r2SCAN run on ZnRuNiTa (#216) finished: average volume of tantalum atoms by Bader partitioning = 13.3 Å3, average volume of nickel atoms by Bader partitioning = 12.9 Å3, average volume of ruthenium atoms by Bader partitioning = 17.7 Å3, average volume of zinc atoms by Bader partitioning = 11.4 Å3
r2SCAN run on TiYSb (#139) finished: average volume of yttrium atoms by Bader partitioning = 17.7 Å3, average volume of titanium atoms by Bader partitioning = 16.6 Å3, average volume of antimony atoms by Bader partitioning = 37.3 Å3
r2SCAN run on CaV2O6·4H2O (#2) finished: average volume of calcium atoms by Bader partitioning = 12.0 Å3, average volume of vanadium atoms by Bader partitioning = 7.2 Å3, average volume of oxygen atoms by Bader partitioning = 16.4 Å3, average volume of hydrogen atoms by Bader partitioning = 1.9 Å3
r2SCAN+rVV10 run on PtLaBa (#164) finished: average volume of barium atoms by Bader partitioning = 52.8 Å3, average volume of lanthanum atoms by Bader partitioning = 26.8 Å3, average volume of platinum atoms by Bader partitioning = 44.6 Å3